Computed values

HSE06 on r2SCAN geometries predicts that Be on Al's site at the threading edge (a-type) dislocation in AlN (space group P63mc) (Burgers vector 1/3⟨11-20⟩, line along [0001], glide plane (1-100), core structure: 4 ring, one defect per 10.0 Å of line) (remark: the same calculation in r2SCAN missed its lab check in Si; the clean core has a lower form, which was corrected for) has a binding energy to the dislocation (positive = attractive) at a Fermi level 0.5 eV above the VBM of 2.75 eV and a binding energy to the dislocation (positive = attractive) at a Fermi level 3.72 eV above the VBM of 1.78 eV.

transition-state theory on r2SCAN+rVV10 gives an isolated Bi adatom on Cu(110) (remark: this method missed its lab check on barriers) a hopping rate per path in the second easiest direction at 25 °C of 9e-12 s⁻¹, a hopping rate per path in the second easiest direction at 100 °C of 4.2e-07 s⁻¹, a hopping rate per path in the second easiest direction at 250 °C of 0.088 s⁻¹ and a hopping rate per path in the second easiest direction at 400 °C of 78 s⁻¹.

r2SCAN ΔSCF predicts that an In atom (neighbours O at 2.13, 2.16, 2.16, 2.24, 2.27 and 2.28 Å; nearest metal Ga at 2.94 Å; 1.95 Å from the defect) at an O vacancy (charge +2; the missing O was bonded to 2 In, 1 Ga and 1 Zn; nearest metals In at 1.9 Å, Ga at 2.0 Å, In at 2.6 Å, In at 2.9 Å and Zn at 3.2 Å) in amorphous In-Ga-Zn-O (In:Ga:Zn = 3:1:2) (remark: not checked against measurements; a learned potential made the glass; includes a lasting rearrangement of the glass; without the cell's charged background, about 0.2 eV higher per unit of positive charge) has a core-electron binding energy shift ΔCEBE of In 3d from the In mean in the defect-free film of 0.23 eV.

r2SCAN+rVV10 predicts that the band of the bend of OH bonded to Si (mixed with the bend of OH bonded to Ru and Si; the lower in wavenumber of 2 such; one mode per cell) at the reacting site before the step O-H* + O-Ru(EtCp)* → (O)2Ru* + EtCpH (earlier: Ru(EtCp)(dmpd) binds at O-H and loses dmpd as Hdmpd; dmpd = 2,4-dimethylpentadienyl) on a-SiO₂ (4.1 OH/nm²) (lateral cell size 1.5 nm²) (remark: one small patch, and a learned potential made the glass) has a proportion of the band due to the named motion of 57 %.

rev-vdW-DF2 predicts that cyclo-CH₂CH₂CH₂CH₂CH₂ adsorbed on the Co/Si-terminated CoSi₂(110) surface has a ΔE_ZPE,ads of -0.03 eV, a net atoms-in-molecules (AIM) charge of the adsorbate of -0.02 e, a ΔΦ upon adsorption (1 adsorbate per 1.21 nm²) of -0.39 eV and a highest harmonic vibrational frequency of the adsorbate of 2998 cm-1.

DFT-r2SCAN predicts that silver interstitial in amorphous ZrSiO₄ (midgap Fermi level) (remark: not checked against measurements; a learned potential made the glass) has a thermodynamically stable charge state of 1 e.

DFT-r2SCAN predicts that a sulfur substitutional paired with hydrogen at an interstitial site in diamond (carbon) (charge 0, Cs symmetry, local vibrational mode: the highest of 3, mainly a stretch of S-H) has a harmonic wavenumber of 3140 cm-1, a harmonic frequency with the defect's H replaced by D of 2247 cm-1 and a harmonic LVM frequency with S-34 replacing one S-32 atom located 1.28 Å from the defect's H atom of 3138 cm-1.

DFT-r2SCAN gives an O atom (bonded to 4 Zn; 3.88 Å from the defect) at an O vacancy holding two H (charge 0; as two H on metals; the missing O was bonded to 3 In and 1 Zn; nearest metals In at 1.7 Å, Zn at 2.3 Å, In at 2.4 Å, In at 2.7 Å and In at 3.6 Å) in amorphous In-Zn oxide (In:Zn = 1:3) (remark: not checked against measurements; a learned potential made the glass; with the core hole its sign may differ) an initial-state O 1s core-level binding energy shift relative to the O average in the defect-free film of -0.21 eV and an initial-state ΔBE(O 1s) vs. the same atom without the defect of -0.03 eV.

DFT-r2SCAN predicts that an O atom (bonded to 1 In and 2 Ga; 2.51 Å from the defect) at an O vacancy (charge +2; the missing O was bonded to 3 Ga; nearest metals Ga at 2.0 Å, Ga at 2.2 Å, Ga at 2.3 Å, Ga at 3.2 Å and In at 3.5 Å) in a-In-Ga-O (cation ratio In:Ga = 1:1) (remark: such values missed their lab check; a learned potential made the glass) has a C_Q(¹⁷O) of 6.07 MHz and an EFG tensor asymmetry of 0.54.

LAK with a full core hole on r2SCAN geometries predicts that an O atom (of a hydroxyl; neighbours Zn at 2.06 Å (which has 4 O), In at 2.23 Å (6 O), In at 2.28 Å (5 O); H at 0.982 Å; 0.98 Å from the defect) at interstitial H (charge +1; as a hydroxyl; nearest metals In at 2.4 Å, Zn at 2.5 Å, In at 2.6 Å, Zn at 2.9 Å and In at 3.2 Å) in a-In-Zn-O (cation ratio In:Zn = 5:1) (broadening of 1 eV, energy axis shifted so the ZnO peak matches experiment) (remark: not checked against measurements; a learned potential made the glass) has a peak absorption cross section at the oxygen K edge (1st peak out of 2) of 1.27 Mb and an O K-edge XAS peak cross-section (peak 2 of 2) of 0.46 Mb.

RPBE predicts that silicon at the coincidence-site-lattice interface between copper (111) and tantalum-terminated rock-salt TaN(111) (areal solute density 1/0.72 nm⁻², commensurate 13:9 surface cells, θ = 13.9°, ε(TaN) = -2.3%, -2.3%) (remark: the same calculation in r2SCAN missed its lab check; an idealized interface, with no sites tried inside the TaN; the partner has distorted; the conductor would break within itself first) has a change in ideal work of separation per segregant atom, Rice-Wang thermodynamic model, segregant on the TaN fracture surface (negative if embrittling) of 0.08 eV.

DD-r2SCAN gives a carbon atom occupying a boron lattice site in hexagonal boron nitride (total magnetic moment 0 μB for q = +1 and 1 μB for q = 0) (remark: other motions may carry the capture; such barriers missed their lab check, and real ones can be far lower) an activation barrier for capture of an electron at charge +1, Marcus model of 1.46 eV.

RPBE//rev-vdW-DF2 gives MoCp2Cl2 adsorbed on Mo(110) precovered with 14.3 Zn per nm² (1.75 nm² cell) (remark: the same calculation in rev-vdW-DF2 missed its lab check on clean surfaces) an E_ads (negative if bound) of -0.02 eV.

r2SCAN molecular dynamics gives the O knock-on in disilicon dinitride oxide (sinoite-type, c < b < a setting, 2-coordinated by Si, 200-atom cell, T = 0 K, PKA aimed ~3° off a bond axis, towards the bonded neighbour, 3° from the closest bond direction, 84° from c, passing 0.1 Å from the Si atom 1.6 Å ahead, one run, E_PKA = 51.4 eV) (remark: the pseudopotentials are a few % off in the closest collision) a recoil atom displacement after 27.65 fs of 1.10 Å, a recoil atom displacement after 42.01 fs of 1.89 Å, a recoil atom displacement after 63.47 fs of 2.83 Å, a recoil atom displacement after 92.6 fs of 3.46 Å, a recoil atom displacement after 140.19 fs of 4.22 Å and a recoil atom displacement after 210.32 fs of 4.13 Å.

DFT-HSE06 gives Y on Ge's site next to a vacancy of O in α-quartz GeO2 (space group P3121) (charge 0, spin 1/2, about C1 symmetry, nucleus: O with 2 Ge at 1.76 to 1.78 Å, 2.57 Å from the atom with the most spin) (remark: this charge is never the stable one) a p-projected spin magnetization within the atom's PAW sphere of 0.050 electrons.

rev-vdW-DF2//r2SCAN+rVV10 gives the reaction Al(CH3COO)* + F* + CH3COOH(g) → Al(CH3COO)2* + HF(g) at a top Al atom (originally bonded to 6 F) on α-AlF₃(011̄2) at its sixfold-coordinated site (lateral cell area of 1.92 nm²) (remark: not checked against measurements; a state may be metastable) a ligand uptake energy (negative = exothermic) of -0.29 eV.

DFT-HSE06 predicts that a tungsten atom occupying a hafnium lattice site paired with an yttrium atom occupying a hafnium lattice site in baddeleyite-type hafnium oxide (minimum-energy configuration at every charge state) (remark: not checked against measurements) has an ε(+1/0) − E_v of 3.05 eV, a dε(+1/0)/dP, referenced to the VBM of 4 meV/GPa and a shift per unit pressure of the (+1/0) trap depth measured from the conduction band edge, E_C − E_T of -4 meV/GPa.

harmonic transition-state theory on RPBE//rev-vdW-DF2 predicts that CNH₂* → CNH* + H* on Si/Ti-terminated Ti₅Si₃(0001) (remark: the program warned about an electronic state; an adsorbed atom has sunk below the surface; the barrier may be too low, as DFT didn't follow the whole path) has a log10 of the reverse rate coefficient in s⁻¹ per surface site at 300 °C, for unit coverages of the reacting species of -3.5.

ωB97M-V//ωB97X-D3(BJ) predicts that the reactant-side complex (gas-phase ligand exchange, RhHCl₂ + SiH₄ → RhH₂Cl + SiH₃Cl) (2S+1 = 3) (remark: not checked against measurements) has a H − H(separated reactants) at 298 K of -29.9 kJ/mol.

r2SCAN on HSE06 geometries predicts that a titanium atom occupying a hafnium lattice site paired with hydrogen at an interstitial site in HZO (space group Pc) (polar orthorhombic phase, Hf and Zr in alternate (001) planes, charge 0, spin 1/2, about C1 symmetry, nucleus: O with 1 Hf at 2.03 Å, 1 Zr at 2.12 Å, 1 H at 2.14 Å and 1 Ti at 2.15 Å, 2.15 Å from the atom with the most spin) (remark: in a test radical the isotropic part was over 25% off the all-electron value) has a ¹⁷O isotropic hyperfine coupling constant of 0.34 MHz and an axial component of the ¹⁷O hyperfine tensor, (A∥ − A_iso)/2 of -1.28 MHz.

optB88-vdW//rev-vdW-DF2 predicts that Ni(CH₂CHCH₂)₂ on nickel-terminated δ-Ni₂Si(100) (axes b < a < c) with a pre-existing iodine coverage of 4.8 atoms per nm² (simulation cell of 1.05 nm² in the surface plane) (remark: the same calculation in rev-vdW-DF2 missed its lab check on clean surfaces; close to its periodic image, so may depend on the cell's size; it binds differently on the clean surface) has a coverage-induced change in adsorption energy from the clean surface (positive if weaker) of 1.72 eV.

r2SCAN+rVV10//rev-vdW-DF2 gives the reaction MoO2Br2* → MoO2Br* + Br* on Si-terminated tetragonal MoSi2(112) precovered with 19.4 Mo per nm² (1.24 nm² cell) (remark: the same calculation in rev-vdW-DF2 missed its lab check on clean surfaces' barriers; the surface itself rearranges; the layer rearranges into a lower form than its reference; only an estimate, as no saddle converged; the clean surface's value is doubtful) a transition-state energy relative to that on the clean surface, both referenced to the gas phase of -4.67 eV.

HSE06 on r2SCAN geometries gives an In atom (bonded to 5 O; to 6 O without the defect; 3.69 Å from the defect) at an O vacancy holding two H (charge +2; as one H on metal and a hydroxyl; the missing O was bonded to 3 In; nearest metals In at 2.1 Å, In at 2.1 Å, In at 2.2 Å, In at 3.0 Å and In at 3.5 Å) in amorphous In-Ga-Zn-O (In:Ga:Zn = 4:1:1) (remark: such values missed their lab check, which had only other elements; a learned potential made the glass; the structure isn't a minimum in HSE06; the sign means little, as η is near 1) a QCC C_Q for In-115 of -222 MHz.

DFT-HSE06 gives a fluorine atom occupying an oxygen lattice site paired with an yttrium atom occupying a hafnium lattice site in zircon-type hafnium silicate (charge +1, spin 1/2, about Cs symmetry, nucleus: O with 1 Si at 1.61 Å, 1 Y at 2.20 Å and 1 Hf at 2.23 Å, 2.98 Å from the atom with the most spin, mean of 2 alike) a ¹⁷O isotropic hyperfine coupling constant of -3.47 MHz, an axial component of the ¹⁷O hyperfine tensor, (A∥ − A_iso)/2 of -4.84 MHz, a N↑ − N↓ in the atom's Voronoi cell of 0.026 electrons, a s-orbital spin population in the atom's PAW sphere of 0.001 electrons and a p-projected spin magnetization within the atom's PAW sphere of 0.025 electrons.